Relaxed structures from a DFT study of HfCp(NMe2)3 adsorbed on diamond(100)-(2×1), with one H on each dimer atom

They can include metastable forms and reference structures, such as a clean host or a free molecule. Learned potentials proposed many of the starting structures, and made any amorphous part.

A slab (C139H55HfN3), relaxed in r2SCAN+rVV10 with the first 64 atoms held:
198
Lattice="10.0616 0 0 0 10.0616 0 0 0 32" pbc="T T F"
H 0 0.053 5.001
H 2.515 0.054 5
H 5.031 0.055 5
H 7.546 0.054 5
H 0 2.539 5.028
H 2.516 2.54 5.028
H 5.031 2.541 5.029
H 7.546 2.54 5.028
H 0 5.085 5
H 2.516 5.085 5
H 5.031 5.085 5.001
H 7.546 5.085 5
H 0 7.57 5.028
H 2.517 7.57 5.029
H 5.031 7.57 5.028
H 7.545 7.57 5.029
C 0 0.473 6.012
C 2.515 0.473 6.011
C 5.031 0.474 6.012
C 7.546 0.473 6.011
C 0 2.096 6.029
C 2.515 2.097 6.029
C 5.031 2.097 6.03
C 7.546 2.097 6.029
C 0 5.504 6.012
C 2.515 5.504 6.012
C 5.031 5.504 6.012
C 7.546 5.504 6.012
C 0 7.127 6.03
C 2.516 7.127 6.03
C 5.031 7.127 6.029
C 7.546 7.127 6.03
C 1.258 0.11 6.818
C 3.773 0.11 6.818
C 6.288 0.11 6.818
C 8.804 0.11 6.818
C 1.258 2.446 6.843
C 3.773 2.446 6.844
C 6.289 2.446 6.844
C 8.804 2.446 6.843
C 1.258 5.141 6.818
C 3.773 5.141 6.819
C 6.288 5.141 6.819
C 8.804 5.141 6.818
C 1.258 7.477 6.843
C 3.774 7.477 6.843
C 6.288 7.477 6.843
C 8.804 7.477 6.843
C 1.258 3.808 7.638
C 3.773 3.808 7.638
C 6.289 3.808 7.638
C 8.804 3.808 7.638
C 1.258 8.839 7.638
C 3.773 8.839 7.638
C 6.288 8.839 7.638
C 8.804 8.839 7.638
C 1.258 1.258 7.823
C 3.773 1.258 7.823
C 6.288 1.258 7.823
C 8.804 1.258 7.823
C 1.258 6.289 7.823
C 3.773 6.289 7.824
C 6.288 6.289 7.824
C 8.804 6.289 7.823
C 0 3.809 8.563
C 2.516 3.809 8.563
C 5.031 3.808 8.563
C 7.547 3.809 8.563
C 0 8.839 8.563
C 2.515 8.839 8.563
C 5.031 8.839 8.563
C 7.546 8.839 8.563
C 0 1.261 8.674
C 2.516 1.261 8.675
C 5.03 1.261 8.675
C 7.546 1.261 8.675
C 0 6.292 8.675
C 2.515 6.292 8.675
C 5.031 6.292 8.676
C 7.546 6.292 8.675
C -0.001 2.556 9.456
C 2.516 2.555 9.456
C 5.031 2.556 9.456
C 7.546 2.556 9.456
C 0 7.586 9.457
C 2.515 7.587 9.457
C 5.031 7.587 9.457
C 7.546 7.587 9.457
C 0 0.008 9.568
C 2.516 0.008 9.568
C 5.031 0.008 9.569
C 7.546 0.008 9.569
C 0 5.039 9.569
C 2.515 5.039 9.569
C 5.031 5.039 9.569
C 7.546 5.039 9.569
C 1.258 2.558 10.305
C 3.774 2.558 10.308
C 6.289 2.558 10.307
C 8.804 2.558 10.308
C 1.258 7.589 10.309
C 3.773 7.589 10.309
C 6.288 7.589 10.309
C 8.804 7.589 10.309
C 1.258 0.009 10.493
C 3.773 0.009 10.495
C 6.288 0.009 10.494
C 8.804 0.009 10.494
C 1.258 5.04 10.493
C 3.773 5.04 10.494
C 6.289 5.039 10.494
C 8.804 5.039 10.495
C 1.258 1.371 11.285
C 3.774 1.371 11.29
C 6.289 1.371 11.287
C 8.803 1.37 11.289
C 1.258 3.706 11.309
C 3.774 3.707 11.314
C 6.289 3.706 11.312
C 8.803 3.706 11.315
C 1.258 6.401 11.29
C 3.772 6.402 11.289
C 6.288 6.401 11.289
C 8.804 6.401 11.29
C 1.258 8.738 11.314
C 3.773 8.738 11.314
C 6.288 8.738 11.314
C 8.804 8.738 11.314
C 0.002 1.72 12.1
C 2.514 1.72 12.099
C 5.033 1.722 12.103
C 7.545 1.72 12.103
C 0.002 3.343 12.117
C 2.514 3.342 12.116
C 5.032 3.343 12.119
C 7.545 3.343 12.122
C 0 6.752 12.104
C 2.515 6.752 12.104
C 5.03 6.752 12.101
C 7.545 6.752 12.103
C 0 8.375 12.12
C 2.515 8.375 12.121
C 5.031 8.375 12.12
C 7.546 8.375 12.12
H 0.007 1.274 13.1
H 2.506 1.278 13.099
H 5.044 1.288 13.107
H 7.538 1.278 13.105
H 0.01 3.765 13.127
H 2.504 3.764 13.127
H 5.042 3.759 13.132
H 7.535 3.756 13.136
H 0.001 6.312 13.107
H 2.517 6.312 13.107
H 5.025 6.308 13.102
H 7.545 6.31 13.106
H 0 8.795 13.132
H 2.516 8.794 13.133
H 5.03 8.793 13.133
H 7.546 8.796 13.132
H 3.871 0.426 14.719
H 8.981 2.47 14.676
H 8.786 4.894 14.707
H 3.6 4.188 14.952
H 5.673 5.855 15.214
H 3.277 1.976 15.32
H 6.071 9.68 15.38
C 3.804 1.067 15.61
C 8.638 2.449 15.718
C 8.472 4.812 15.759
H 8.125 1.496 15.872
C 4.053 4.489 15.885
N 7.768 3.576 16.013
C 5.143 5.373 16.023
H 7.856 5.68 15.993
N 5.116 1.354 16.152
C 5.823 0.095 16.343
H 3.177 0.523 16.336
H 9.533 2.452 16.361
H 9.39 4.879 16.366
H 6.747 0.24 16.905
Hf 5.967 3.098 16.858
H 5.206 9.439 16.906
C 3.668 4.058 17.179
H 2.871 3.366 17.408
C 5.44 5.491 17.401
H 6.236 6.079 17.835
C 4.524 4.682 18.118
N 6.698 2.355 18.615
H 8.571 3.293 18.6
H 4.917 1.302 18.988
H 4.494 4.554 19.189
C 7.929 2.727 19.277
C 5.842 1.59 19.497
H 8.484 1.839 19.614
H 6.336 0.665 19.832
H 7.746 3.346 20.17
H 5.569 2.155 20.403

A slab (C139H55HfN3), relaxed in r2SCAN+rVV10 with the first 64 atoms held:
198
Lattice="10.0616 0 0 0 10.0616 0 0 0 32" pbc="T T F"
H 0 0.053 5.001
H 2.515 0.054 5
H 5.031 0.055 5
H 7.546 0.054 5
H 0 2.539 5.028
H 2.516 2.54 5.028
H 5.031 2.541 5.029
H 7.546 2.54 5.028
H 0 5.085 5
H 2.516 5.085 5
H 5.031 5.085 5.001
H 7.546 5.085 5
H 0 7.57 5.028
H 2.517 7.57 5.029
H 5.031 7.57 5.028
H 7.545 7.57 5.029
C 0 0.473 6.012
C 2.515 0.473 6.011
C 5.031 0.474 6.012
C 7.546 0.473 6.011
C 0 2.096 6.029
C 2.515 2.097 6.029
C 5.031 2.097 6.03
C 7.546 2.097 6.029
C 0 5.504 6.012
C 2.515 5.504 6.012
C 5.031 5.504 6.012
C 7.546 5.504 6.012
C 0 7.127 6.03
C 2.516 7.127 6.03
C 5.031 7.127 6.029
C 7.546 7.127 6.03
C 1.258 0.11 6.818
C 3.773 0.11 6.818
C 6.288 0.11 6.818
C 8.804 0.11 6.818
C 1.258 2.446 6.843
C 3.773 2.446 6.844
C 6.289 2.446 6.844
C 8.804 2.446 6.843
C 1.258 5.141 6.818
C 3.773 5.141 6.819
C 6.288 5.141 6.819
C 8.804 5.141 6.818
C 1.258 7.477 6.843
C 3.774 7.477 6.843
C 6.288 7.477 6.843
C 8.804 7.477 6.843
C 1.258 3.808 7.638
C 3.773 3.808 7.638
C 6.289 3.808 7.638
C 8.804 3.808 7.638
C 1.258 8.839 7.638
C 3.773 8.839 7.638
C 6.288 8.839 7.638
C 8.804 8.839 7.638
C 1.258 1.258 7.823
C 3.773 1.258 7.823
C 6.288 1.258 7.823
C 8.804 1.258 7.823
C 1.258 6.289 7.823
C 3.773 6.289 7.824
C 6.288 6.289 7.824
C 8.804 6.289 7.823
C 0 3.809 8.563
C 2.515 3.809 8.564
C 5.031 3.809 8.563
C 7.546 3.809 8.563
C 0 8.839 8.563
C 2.515 8.839 8.563
C 5.03 8.839 8.563
C 7.546 8.839 8.563
C 0 1.261 8.675
C 2.515 1.261 8.675
C 5.03 1.261 8.675
C 7.546 1.261 8.675
C 0 6.292 8.675
C 2.515 6.292 8.675
C 5.031 6.292 8.675
C 7.546 6.292 8.675
C 0 2.556 9.456
C 2.515 2.556 9.457
C 5.031 2.556 9.457
C 7.546 2.556 9.456
C 0 7.586 9.456
C 2.515 7.587 9.457
C 5.031 7.587 9.457
C 7.546 7.587 9.456
C 0 0.008 9.568
C 2.515 0.008 9.569
C 5.031 0.008 9.568
C 7.546 0.008 9.568
C 0 5.039 9.569
C 2.515 5.039 9.569
C 5.031 5.039 9.569
C 7.546 5.039 9.569
C 1.258 2.558 10.308
C 3.773 2.558 10.309
C 6.288 2.558 10.307
C 8.804 2.558 10.308
C 1.257 7.589 10.308
C 3.773 7.589 10.309
C 6.288 7.589 10.308
C 8.804 7.589 10.307
C 1.257 0.009 10.494
C 3.773 0.009 10.494
C 6.289 0.009 10.493
C 8.804 0.009 10.493
C 1.258 5.04 10.495
C 3.773 5.04 10.495
C 6.289 5.04 10.494
C 8.804 5.04 10.494
C 1.257 1.371 11.289
C 3.773 1.37 11.29
C 6.289 1.371 11.287
C 8.804 1.371 11.288
C 1.257 3.707 11.314
C 3.773 3.707 11.314
C 6.289 3.707 11.314
C 8.804 3.706 11.313
C 1.257 6.402 11.29
C 3.773 6.402 11.29
C 6.289 6.402 11.289
C 8.804 6.402 11.288
C 1.257 8.738 11.312
C 3.772 8.738 11.314
C 6.289 8.738 11.312
C 8.804 8.738 11.312
C 0 1.721 12.103
C 2.514 1.722 12.102
C 5.032 1.721 12.101
C 7.546 1.72 12.1
C 0 3.343 12.12
C 2.515 3.344 12.12
C 5.031 3.344 12.12
C 7.547 3.343 12.12
C -0.001 6.753 12.103
C 2.515 6.753 12.103
C 5.031 6.753 12.103
C 7.547 6.752 12.101
C 0 8.376 12.12
C 2.514 8.376 12.12
C 5.032 8.376 12.119
C 7.547 8.376 12.119
H 0 1.278 13.105
H 2.506 1.281 13.105
H 5.041 1.28 13.103
H 7.545 1.272 13.099
H 2.515 3.763 13.132
H 5.032 3.762 13.133
H 7.547 3.763 13.132
H 10.06 3.763 13.132
H 2.513 6.313 13.106
H 5.033 6.307 13.104
H 7.549 6.306 13.1
H 10.06 6.312 13.106
H 0 8.795 13.132
H 2.507 8.793 13.13
H 5.037 8.802 13.128
H 7.549 8.8 13.129
H 3.845 0.231 14.637
H 6.468 2.299 14.848
H 6.343 7.697 14.852
H 3.916 7.634 15.007
H 8.341 0.849 15.201
H 7.946 7.125 15.311
H 6.533 6.079 15.555
C 6.884 7.125 15.61
C 3.602 9.773 15.552
C 3.649 8.374 15.748
C 6.105 2.088 15.864
H 5.018 2.163 15.853
C 7.993 0.696 16.235
N 6.542 0.787 16.326
H 6.492 2.892 16.511
H 8.346 9.781 16.571
C 3.208 0.312 16.77
H 8.481 1.467 16.852
N 6.711 7.695 16.927
H 3.084 1.37 16.95
C 3.284 8.11 17.092
Hf 5.506 9.321 17.206
H 3.231 7.133 17.55
H 8.543 6.948 17.665
C 3.008 9.346 17.72
C 7.47 6.954 17.912
H 7.15 5.901 17.963
H 2.712 9.483 18.749
H 7.354 7.397 18.901
H 7.002 1.34 18.991
N 5.834 9.673 19.183
C 6.56 0.718 19.77
H 4.711 7.988 19.765
C 5.238 8.84 20.206
H 7.369 0.362 20.426
H 5.904 1.354 20.385
H 4.517 9.396 20.826
H 6.001 8.431 20.884
